First-principles data

clean (0001) surface of ruthenium, reaction HfCl4 → HfCl3* + Cl* at a full inhibitor layer of methanesulfonic acid (bound by MeSO3H → CH3SO3* + ½ H2; 5.7 per nm²), less one molecule per cell,, 1.57 nm² cell, gas at 10 Pa
functional: transition-state theory on rev-vdW-DF2//r2SCAN+rVV10
remark: not checked against measurements; a lower path may exist; an inhibitor lifts off the surface, over an unknown barrier; from a constrained structure, not a true saddle; includes a rearrangement of the surface; the inhibitors move aside, over an unknown barrier; the top may be a constrained point on the way into the layer; with estimated vibrations
log10 of the first-order rate constant for reaction of the adsorbed species, in s⁻¹, at 250 °C: 1.0

bare Cu(111), reaction [C5H4N]* + Ru(chd)(CO)3 → [C5H4N]Ru(chd)(CO)2* + CO (Ru(chd)(CO)3 = tricarbonyl(1,3-cyclohexadiene)ruthenium) at a full inhibitor layer of pyridine (bound by pyridine → C5H4N* + ½ H2; 4.7 per nm²), less one molecule per cell,, 1.48 nm² cell, gas at 10 Pa
functional: transition-state theory on optB88-vdW//r2SCAN+rVV10
remark: not checked against measurements; from a constrained structure, not a true saddle; with estimated vibrations
log10 of the first-order rate constant for reaction of the adsorbed species, in s⁻¹, at 250 °C: -16.9